orthorhombic Ca2Ti2SO5 (Fmm2) by r2SCAN+D3(BJ) (remark: doubtful: it includes the strain energy of another functional's geometry) => ΔE_mix vs. I4/mcm CaTiO3 and I4/mcm CaTiS3 23.08 meV atom⁻¹